{"formula": "wurtzite aluminum nitride", "case": "silicon substituting for nitrogen (Si_N), charge +1, spin 1, about Cs symmetry, nucleus: Al with 4 N at 1.86 to 2.27 Å and 1 Si at 2.41 Å, 2.41 Å from the atom with the most spin", "xc": "hybrid DFT (HSE06)", "remark": "the isotropic part lacks core polarization", "smallest-magnitude principal value of the ²⁷Al hyperfine tensor [MHz]": 6.89, "intermediate-magnitude principal value of the ²⁷Al hyperfine tensor [MHz]": -14.3, "largest-magnitude principal component of A(²⁷Al) [MHz]": -14.5}
{"formula": "alpha-Al2O3", "sg": "R-3c", "case": "N on O's site next to N on O's site, charge -1, spin 1/2, about C1 symmetry, nucleus: Al with 2 N at 1.84 to 1.99 Å and 4 O at 1.87 to 2.09 Å, 1.99 Å from the atom with the most spin", "xc": "hybrid DFT (HSE06)", "remark": "the isotropic part lacks core polarization", "smallest-magnitude principal value of the ²⁷Al hyperfine tensor [MHz]": -26.2, "intermediate-magnitude principal value of the ²⁷Al hyperfine tensor [MHz]": -33.2, "largest-magnitude principal component of A(²⁷Al) [MHz]": -33.6}
{"formula": "monoclinic ZrO2", "sg": "P21/c", "case": "Al on Zr's site, charge 0, spin 1/2, about C1 symmetry, nucleus: Al with 6 O at 1.86 to 2.11 Å, part of the defect, 2.11 Å from the atom with the most spin", "xc": "hybrid DFT (HSE06)", "remark": "a lower, rearranged state exists; the isotropic part lacks core polarization", "smallest-magnitude principal value of the ²⁷Al hyperfine tensor [MHz]": -13.5, "intermediate-magnitude principal value of the ²⁷Al hyperfine tensor [MHz]": -16.1, "largest-magnitude principal component of A(²⁷Al) [MHz]": -16.1}